{"formula": "wurtzite aluminium nitride", "case": "scandium incorporated on the aluminum sublattice complexed with lithium incorporated on the aluminum sublattice (Sc_Al–Li_Al), charge 0, spin 1, about Cs symmetry, nucleus: Al with 4 N at 1.87 to 1.89 Å, 1.89 Å from the atom with the most spin, mean of 2 alike", "xc": "DD-PBE0 on HSE06 geometries", "remark": "the isotropic part lacks core polarization", "isotropic ²⁷Al hyperfine coupling a [MHz]": -12.9, "axial ²⁷Al hyperfine coupling b (A∥ = a + 2b) [MHz]": 0.59}
{"formula": "θ-aluminium oxide", "case": "hydrogen interstitial complexed with a vacancy on the aluminum sublattice (H_i–V_Al), charge -1, spin 1/2, on the Al site with 4 O at a mean 1.77 Å, about Cs symmetry, nucleus: Al with 4 O at 1.73 to 1.79 Å, 3.19 Å from the atom with the most spin", "xc": "r2SCAN on HSE06 geometries", "remark": "the isotropic part lacks core polarization", "isotropic ²⁷Al hyperfine coupling a [MHz]": -0.48, "axial ²⁷Al hyperfine coupling b (A∥ = a + 2b) [MHz]": 0.57}